Computed values

r²SCAN+rVV10 gives the etch step COF2(g) → COF (on 1 O and 1 Zn) + F (on 2 Zn) (COF2 breaking its C-F bond) on bare WZ ZnO (10-10) surface (supercell cross-section 1.34 nm²) (remark: the path starts from an adduct) a ΔZPE_ads (before reaction) of 0.04 eV. transition-state theory on rev-vdW-DF2//r²SCAN+rVV10 predicts that the reaction O-H* + Hf(NMe2)4 → O-Hf(NMe2)3* + HNMe2 (Hf(NMe2)4 = tetrakis(dimethylamido)hafnium) at a full inhibitor layer of (dimethylamino)trimethylsilane (bound by SiMe3(NMe2) + H* → SiC3H9* + C2H7N; 2.0 per nm²), less one molecule per cell, on β-Si3N4(0001) with mixed OH/NH termination (6.0 and 6.0 groups per nm², respectively) (lateral cell area 1.50 nm², under 10 Pa of gas) (remark: not checked against measurements; from a constrained structure, not a true saddle; the slab has a lower form; with estimated vibrations) has a log₁₀ of the net reaction rate per surface site (s⁻¹) at 150 °C, side reactions ignored of 4.1, a log₁₀ of the net reaction rate per surface site (s⁻¹) at 250 °C, side reactions ignored of 4.1 and a log₁₀ of the net reaction rate per surface site (s⁻¹) at 350 °C, side reactions ignored of 4.0. transition-state theory on rev-vdW-DF2//r²SCAN+rVV10 predicts that Mo(C6H6)2 adsorbed on a full inhibitor layer of aniline (bound by aniline → C6H6N* + ½ H2; 4.5 per nm²) on clean TiN(100) (lateral cell area 1.78 nm², under 10 Pa of gas) (remark: not checked against measurements; a structure isn't fully relaxed; with estimated vibrations) has a log10 of the equilibrium fractional coverage by the intact molecule at 250 °C, ignoring reactions of -8.1. rev-vdW-DF2//r²SCAN+rVV10 predicts that SiH2(NHtBu)2 adsorbed on Si(111), with one H on each top Si atom (not dissociated, surface concentration 0.65E14 cm-2) (remark: not checked against measurements) has an adsorption energy, negative when adsorption is favourable of -0.46 eV. ωB97M-V//ωB97X-D3(BJ) predicts that the unimolecular decomposition of AlCl2(g) to AlCl(g) and Cl(g) (remark: not checked against measurements) has a bond dissociation energy at 0 K of 2.84 eV. ωB97M-V/SMD//B3LYP-D4 gives neutral aqueous hydrolysis of Ge(SiH3)3–SiH3 (a cluster mimicking SiGe) at the Ge–Si bond (3 additional explicit water molecules, pure water, direct pathway without an adduct) (remark: this method missed its lab check) a complexation free energy at 25 °C (reactant complex minus separated reactants) of 23.8 kJ/mol, a Gibbs energy of activation Δ‡G at 25 °C referenced to the separated reactants (Ge–O bond making, Ge–Si bond breaking, hydrogen transfer) of 210.8 kJ/mol and a free energy of the product complex with respect to the isolated reactants at 25 °C of 40.9 kJ/mol. harmonic transition-state theory on r²SCAN+rVV10//rev-vdW-DF2 predicts that the reaction Cu(acac)2* → Cu(acac)* + acac* on Al-terminated θ-CuAl2(001) precovered with 1.1 acac per nm² (1.83 nm² cell, acac: acetylacetonate) (remark: the same calculation in rev-vdW-DF2 missed its lab check on clean surfaces' barriers; the barrier may be far too high, as the path may not begin at the reactant's lowest pose; the surface itself rearranges; may be too fast, as any rise to the separated fragments isn't counted) has a log10 γ (reaction probability per gas-phase collision with the surface, no blocking by the layer, 300 °C) of 0.0. RPBE ΔSCF on r²SCAN+rVV10 geometries predicts that a surface Ru atom (bonded to 2 H and 9 Ru; level with the adsorbate-free surface's top heavy atom) beside intact adsorbed Zr(NMe2)4 on Ru(0001) with one fcc-bound H atom per top-layer Ru atom (adsorbed at an areal density of 0.99/nm²) (remark: its lab check passed, but had no case like this; partly dissociated, with a bond stretched by over 18%; a bond of the surface opens) has a BE(Ru 3d5/2) relative to the Fermi edge with single-line experimental calibration of 279.71 eV and a XPS chemical shift of Ru 3d5/2 from the substrate component of -0.28 eV.